Simulation summary

Compound  Symmetry  Functional  Volume [Å³/atom]
LaOsGe  P4/nmm  r2SCAN meta-GGA  22.3
SmHg2Ga2  I4/mmm  GGA-PBEsol  20.9